interstitial O in amorphous InGaZnO4 by DD-PBE0 (remark: a learned potential made the glass; not checked against measurements, and a related check on crystals missed) → σ of ε(0/-2) over sites 0.21 eV, standard deviation over sites of the (0/-2) transition level above the valence band maximum 0.25 eV